Calculated properties

compound; space group; case; functional; result
CaCu4In; F-43m; neutral Ca-on-In antisite, 24-atom cell; r2SCAN+SOC; density of states within about 0.4 eV of the Fermi level 0.359 states/eV per atom
NiPt2Fe9; No. 123; -; DFT (r2SCAN); "density of states within about 0.4 eV of the Fermi level 0.780 states/eV per atom; spin polarisation near the Fermi level -67.67 %; largest spin moment on one atom 2.993 μB"